HSE06 hybrid DFT predicts that the rubidium potassium thallium sulfide RbKTl2S2 in No. 6 (remark: doubtful: it includes the strain energy of another functional's geometry) has an energy of mixing ΔE_mix (reference states: RbTlS and KTlS, both in space group P3m1) of 1.183 meV/atom.